Calculated properties

When a neutral Taᵢ center in Ta₂Nb₂C₃ [R3m, No. 160] (28-atom cell) is calculated with GGA-PBEsol, the D(E) averaged from about 0.4 eV below to about 0.4 eV above EF is 0.386 states/eV per atom.

We ran TPSS on Sr₂CoNiO₅ [P4/mmm, No. 123] and found that its D(E) averaged from about 0.4 eV below to about 0.4 eV above EF is 0.620 states/eV per atom, its spin polarisation near the Fermi level is -74.81 % and its maximum site-projected spin moment is 2.276 μ_B.

We ran GGA-PBE on a Zn_Pt center (site 2 of 2) in ordered PtGe₀.₅Si₀.₅ [P2₁/m, No. 11] (12.5% Zn) and found that its D(E) averaged from about 0.4 eV below to about 0.4 eV above EF is 0.321 states/eV per atom.

When V2WC3 [P-62c] is calculated with GGA-PBE, the D(E) averaged from about 0.4 eV below to about 0.4 eV above EF is 0.754 states/eV per atom.

We ran LDA+SOC on Sn2Cd2SSe3 [Pm] and found that its D(E) averaged from about 0.4 eV below to about 0.4 eV above EF is 0.150 states/eV per atom.

We ran GGA-PBE on VMoN2 [P63/mmc] and found that its D(E) averaged from about 0.4 eV below to about 0.4 eV above EF is 0.306 states/eV per atom.

We ran TPSS on NiSnSb₂ [R3m, No. 160] and found that its D(E) averaged from about 0.4 eV below to about 0.4 eV above EF is 0.620 states/eV per atom.

We ran LDA on a neutral Zr vacancy in Zr2CS MAX phase [P63/mmc] (32-atom cell) and found that its D(E) averaged from about 0.4 eV below to about 0.4 eV above EF is 0.267 states/eV per atom.

We ran LDA on a P_As center (next to 4 Cu and 5 Mn) in Mn₃CuAs₂ [P4mm, No. 99] (25% P) and found that its D(E) averaged from about 0.4 eV below to about 0.4 eV above EF is 0.698 states/eV per atom, its spin polarisation near the Fermi level is -28.53 %, its net spin magnetization integrated over the cell is 12.66 μ_B and its maximum site-projected spin moment is 2.834 μ_B.

We ran GGA-PBEsol on Mn substituting for Ni in Mo6RuNi [Pm-3] (1 in 4) and found that its D(E) averaged from about 0.4 eV below to about 0.4 eV above EF is 1.082 states/eV per atom, its spin polarisation near the Fermi level is 3.80 %, its net spin magnetization integrated over the cell is 0.927 μ_B and its maximum site-projected spin moment is 1.818 μ_B.

When C substituting for B in LaRu2Al2B [P4/mmm] (25% C) is calculated with GGA-PBE, the D(E) averaged from about 0.4 eV below to about 0.4 eV above EF is 0.402 states/eV per atom.

When NbMoSe₄ [P6̄m2, No. 187] is calculated with r²SCAN+rVV10, the D(E) averaged from about 0.4 eV below to about 0.4 eV above EF is 0.373 states/eV per atom.

We ran rSCAN on InGaSb2 [R3m] (remark: doubtful) and found that its D(E) averaged from about 0.4 eV below to about 0.4 eV above EF is 0.031 states/eV per atom.

When Mn₂AlAs [P2₁, No. 4] is calculated with GGA-PBEsol (remark: doubtful: the average over energy may be far from the value at the Fermi level itself, and can even change the other way), the D(E) averaged from about 0.4 eV below to about 0.4 eV above EF is 0.670 states/eV per atom and the spin polarisation near the Fermi level is -17.68 %.

When ZrNbCN [R3m, No. 160] is calculated with LAK, the D(E) averaged from about 0.4 eV below to about 0.4 eV above EF is 0.305 states/eV per atom.

When Sb substituting for Sn (site 1 of 3) in Sn3Si5 [R3m] (under +1.6% of biaxial strain in the (0001) plane, 8.33% Sb) is calculated with LDA, the D(E) averaged from about 0.4 eV below to about 0.4 eV above EF is 0.125 states/eV per atom.

When CsKNO₈I [I4̄m2, No. 119] is calculated with GGA-PBEsol (remark: doubtful: the average over energy may be far from the value at the Fermi level itself, and can even change the other way), the D(E) averaged from about 0.4 eV below to about 0.4 eV above EF is 0.639 states/eV per atom.

When a neutral Al_Cu center in CuAl₂ [Cmmm, No. 65] (36-atom cell) is calculated with GGA-PBE, the D(E) averaged from about 0.4 eV below to about 0.4 eV above EF is 0.343 states/eV per atom.

We ran GGA-PBEsol on a Zr_Hf center in TiHfCN [P4/mmm, No. 123] (under +0.5% of biaxial strain in the (001) plane (on the ordered crystal's own axes), 12.5% Zr) and found that its D(E) averaged from about 0.4 eV below to about 0.4 eV above EF is 0.287 states/eV per atom.

We ran LDA on In substituting for Zn (8-fold site) in V4Zn5 [I4/mmm] (10% In) (remark: doubtful: the average over energy may be far from the value at the Fermi level itself, and can even change the other way) and found that its D(E) averaged from about 0.4 eV below to about 0.4 eV above EF is 0.619 states/eV per atom.

We ran GGA-PBE on Ta2NbVN4 [P3m1] and found that its D(E) averaged from about 0.4 eV below to about 0.4 eV above EF is 0.285 states/eV per atom.

We ran r²SCAN+rVV10 on Se substituting for P in P [Cmce] (1 in 24) and found that its D(E) averaged from about 0.4 eV below to about 0.4 eV above EF is 0.156 states/eV per atom.

When a Se_N center (next to 4 Hf and 2 Nb) in Hf₃NbN₄ [Pm3̄m, No. 221] (6.25% Se) is calculated with GGA-PBEsol, the D(E) averaged from about 0.4 eV below to about 0.4 eV above EF is 0.342 states/eV per atom.

We ran r²SCAN on a neutral Va_N center (next to 3 Ta and 3 W) in TaW₂N₃ [P6̄m2, No. 187] (24-atom cell) and found that its D(E) averaged from about 0.4 eV below to about 0.4 eV above EF is 0.370 states/eV per atom.

When Hf₅NbC₆ [P3̄m1, No. 164] is calculated with r²SCAN, the D(E) averaged from about 0.4 eV below to about 0.4 eV above EF is 0.186 states/eV per atom.

We ran GGA-PBEsol on ordered PtAl₁.₅Ga₀.₅ [Pn3̄m, No. 224] (remark: doubtful) and found that its D(E) averaged from about 0.4 eV below to about 0.4 eV above EF is 0.338 states/eV per atom.

When Cu₃Cd₃P₄ [P4̄3m, No. 215] is calculated with LDA, the D(E) averaged from about 0.4 eV below to about 0.4 eV above EF is 0.448 states/eV per atom.

When a neutral Au-on-Na antisite in Na4MgAu [I422] (24-atom cell) is calculated with GGA-PBEsol, the D(E) averaged from about 0.4 eV below to about 0.4 eV above EF is 0.375 states/eV per atom.

We ran GGA-PBE on Ga substituting for Zn in VZn3 [Pm-3m] (1 in 24) and found that its D(E) averaged from about 0.4 eV below to about 0.4 eV above EF is 0.508 states/eV per atom.

We ran GGA-PBEsol on Pb substituting for Ti in TiS [P63/mmc] (1 in 18) and found that its D(E) averaged from about 0.4 eV below to about 0.4 eV above EF is 0.698 states/eV per atom.

When a C_N center (site 3 of 3) in ordered Hf₀.₆Ti₀.₄N [Immm, No. 71] (10% C) is calculated with GGA-PBE, the D(E) averaged from about 0.4 eV below to about 0.4 eV above EF is 0.359 states/eV per atom.

When a neutral Va_Zr center (site 2 of 2) in Zr₄WC₅ [R3̄m, No. 166] (30-atom cell) is calculated with GGA-PBEsol, the D(E) averaged from about 0.4 eV below to about 0.4 eV above EF is 0.404 states/eV per atom.